Calculated properties

Task: estimate the rev-vdW-DF2 result for the band of the O-H stretch of weakly hydrogen-bonded OH bonded to Si (3 modes per cell) at the reacting site after the step O-H* + HfCl4 → O-HfCl3* + HCl on amorphous SiO2 slab bearing 4.1 OH per square nanometer of surface (computational cell 1.5 nm² in area) (remark: one small patch, and a learned potential made the glass; the product may have lower forms).
Answer: bond length averaged over the stretching bonds 0.976 Å

Q: What does rev-vdW-DF2 give for the band of the Si-H stretch of SiH bonded to three Si (one mode per cell) at the reacting site after the step Si2H6(g) → Si2H5* + H* (at neighbouring atoms of two dimers in one row (bare Si and bare Ge)) on clean Si(001)-(2×1) surface (computational cell 2.4 nm² in area) (remark: the product may have lower forms)?
A: The bond length averaged over the stretching bonds is 1.508 Å.